Cd2AlIn3O8 (space group R-3m)
functional: DFT-r2SCAN
formation energy per atom: -1.9 eV per atom

Al$_2$AuPd (space group P4/mmm, no. 123)
functional: r²SCAN+rVV10
remark: doubtful: it includes the strain energy of another functional's geometry
formation energy per atom: -0.6 eV per atom

LuMgSn$_2$ (space group P4/nmm, no. 129)
functional: optB88-vdW
remark: doubtful: it includes the strain energy of another functional's geometry
formation energy per atom: -0.4 eV per atom

Cd$_4$S$_3$Te$_2$Zn (space group Cm, no. 8)
functional: DFT-r2SCAN
formation energy per atom: -0.7 eV per atom

Be$_2$CdMgTe$_4$ (space group P3m1, no. 156)
functional: DFT-PBEsol
formation energy per atom: -0.4 eV per atom

CoNbPt$_2$ (space group P4/mmm, no. 123)
functional: DFT-HSE06
formation energy per atom: -0.4 eV per atom

Fe5Co2Ni (space group P42/mmc)
functional: SOGGA11
remark: doubtful: it includes the strain energy of another functional's geometry
formation energy per atom: 0.1 eV per atom

Cs2RhI5 (space group P4/mmm)
functional: DFT-PBEsol
formation energy per atom: -1.1 eV per atom

Al3Y3AgCuHg (space group P-6)
functional: DFT-r2SCAN
formation energy per atom: -0.5 eV per atom

HfW$_4$Zr (space group F-43m, no. 216)
functional: DFT-HSE06
formation energy per atom: -0.1 eV per atom

zinc metagermanate (space group R-3c, no. 167)
functional: DFT-HSE06
formation energy per atom: -1.6 eV per atom

SnReS₂Se₂ (space group P-3m1)
functional: DFT (LDA)
remark: doubtful: it includes the strain energy of another functional's geometry
formation energy per atom: -0.2 eV per atom